Simulation summary

Al$_{3}$Zr (space group I4/mmm, No. 139), vacancy–O defect pair ($\mathrm{V_{Al}}$–$\mathrm{O_{i}}$), Al vacancy on Wyckoff position 4e, D023 type by RPBE + defect scattering theory (remark: not checked against measurements) → direction-averaged residual resistivity per atomic percent in the dilute limit 52.9 μΩ cm per at.%
PdAl (space group P2$_{1}$3, No. 198), vacancy–N defect pair ($\mathrm{V_{Al}}$–$\mathrm{N_{i}}$) by r2SCAN + defect scattering theory (remark: not checked against measurements; another form may be the real one) → dilute-limit defect resistivity per at.% 54.8 μΩ cm per at.%